Calculated properties

Calculations on MoO2Cl2 adsorbed on a full inhibitor layer of 1,3-dimethylimidazol-2-ylidene (bound by IMe + H* → C5H9N2*; 0.7 per nm²) on a-SiO2 with an OH site density of 4.1 sites/nm² (1.45 nm² cell, gas at 10 Pa) with transition-state theory on HSE06-D3(BJ)//r2SCAN+rVV10 (remark: not checked against measurements; one patch of a glass that a learned potential made; the slab has a lower form; with estimated vibrations) yield a log10 of the equilibrium fractional coverage by the intact molecule, ignoring reactions (400 °C) of -1.8.